Simulation summary

We ran transition-state theory on r2SCAN+rVV10 on the reaction [C2H5S]* + Hf(NMe2)4 → NMe2* + [C2H5S]Hf(NMe2)3 (Hf(NMe2)4 = tetrakis(dimethylamido)hafnium) at a full inhibitor layer of diethyl disulfide (bound by Et2S2 → 2 C2H5S*; 2.5 per nm²) on bare Ru(0001) (1.57 nm² cell, gas at 10 Pa) (remark: not checked against measurements; from a constrained structure, not a true saddle; the separated products may be too high; with estimated vibrations) and found that its log10 of the net turnover frequency in s⁻¹ at 150 °C, neglecting competing reactions is -20.4, its log10 of the net turnover frequency in s⁻¹ at 250 °C, neglecting competing reactions is -16.6 and its log10 of the net turnover frequency in s⁻¹ at 350 °C, neglecting competing reactions is -14.9.
We ran transition-state theory on rev-vdW-DF2//r2SCAN+rVV10 on Mo(CO)6 adsorbed on a full inhibitor layer of bis(dimethylamino)dimethylsilane (bound by SiMe2(NMe2)2 → SiC4H12N* + C2H6N*; 1.1 per nm²) on pristine (100) surface of TiN (1.78 nm² cell, gas at 10 Pa) (remark: not checked against measurements; with estimated vibrations) and found that its log10(θ) at adsorption-desorption equilibrium for the intact molecule, 250 °C, reactions ignored is -11.8.
We ran r2SCAN+rVV10 on the reaction AlEt3 → AlEt2* + Et* (AlEt3 = triethylaluminium) at a full inhibitor layer of aniline (bound by aniline → C6H6N* + ½ H2; 2.7 per nm²), less one molecule per cell, on bare W(110) (1.48 nm² cell) (remark: not checked against measurements) and found that its E_TS − E(separated reactants) is -1.74 eV, its activation barrier from the adsorbed state is 0.37 eV, its E_TS(inhibited) − E_TS(uninhibited), each at its best site is 0.98 eV and its final-state energy with products adsorbed, relative to reactants at infinite separation is -2.24 eV.
We ran transition-state theory on HSE06-D3(BJ)//r2SCAN+rVV10 on the reaction OH* + BuSH → SBu* + H2O (BuSH = butanethiol) on amorphous HfO2 with 6.7 OH per 100 Å² of surface (1.19 nm² cell, gas at 10 Pa) (remark: r2SCAN+rVV10 missed its lab check on sticking probabilities; one patch of a glass that a learned potential made) and found that its activation energy of the reaction from the adsorbed state, from the local Arrhenius slope at 250 °C is 0.57 eV, its log10 of the surface reaction rate constant relative to the adsorbed state, k in s⁻¹, T = 250 °C is 7.2, its log10(k_rev/s⁻¹) at 250 °C is 8.4 and its log10 of the reactive sticking probability at 250 °C is -0.2.
We ran rev-vdW-DF2//r2SCAN+rVV10 on HfCl4 adsorbed on a full inhibitor layer of butyltrihydroxysilane (bound by Si(nBu)(OH)3 → SiC4H11O3* + ½ H2; 5.4 per nm²) on bare Cu(111) (1.48 nm² cell) (remark: not checked against measurements; the reference layer relaxed to a lower form) and found that its non-dissociative adsorption energy (negative if bound) is -0.22 eV.
When the reaction [C4H9O3P]H* + MoCl5 → [C4H9O3P]MoCl4* + HCl at a full inhibitor layer of butylphosphonic acid (bound by BuPO3H2 + OH* → PC4H10O3* + H2O; 3.4 per nm²) on amorphous MoO3, OH coverage 4.1 nm⁻² (native MoOx model) (1.46 nm² cell) is calculated with r2SCAN+rVV10 (remark: not checked against measurements; from a constrained structure, not a true saddle; one patch of a glass that a learned potential made; the products lie above the transition state), the E_TS − E(separated reactants) is -0.44 eV.
When the reaction O-H* + HfCp(NMe2)3 → O-Hf(C5H5)(NMe2)2* + HNMe2 (HfCp(NMe2)3 = (cyclopentadienyl)tris(dimethylamido)hafnium) at a full inhibitor layer of (dimethylamino)dimethyl(octyl)silane (bound by SiMe2(nOct)(NMe2) + H* → SiC10H23* + C2H7N; 2.8 per nm²) on amorphous SiO2 with 4.1 OH per nm² (1.45 nm² cell, gas at 10 Pa) is calculated with transition-state theory on optB88-vdW//r2SCAN+rVV10 (remark: not checked against measurements; from a constrained structure, not a true saddle; one patch of a glass that a learned potential made; the final products' energy is unknown; the slab has a lower form; with estimated vibrations), the log10 of the net turnover frequency in s⁻¹ at 150 °C, neglecting competing reactions is -50.1, the log10 of the net turnover frequency in s⁻¹ at 250 °C, neglecting competing reactions is -40.7 and the log10 of the net turnover frequency in s⁻¹ at 350 °C, neglecting competing reactions is -35.0.
We ran r2SCAN+rVV10 on the reaction MoO2Cl2 → MoO2Cl* + Cl* at a full inhibitor layer of benzenethiol (bound by PhSH → C6H5S* + ½ H2; 2.0 per nm²) on bare Mo(110) slab (1.54 nm² cell) (remark: the inhibitors move aside, over an unknown barrier) and found that its TS Mo···Cl distance, shorter reacting contact is 2.47 Å, its d_long(Mo-Cl) of the reacting pairs at the TS is 2.82 Å and its reacting Mo–Mo distance in the transition state is 2.69 Å.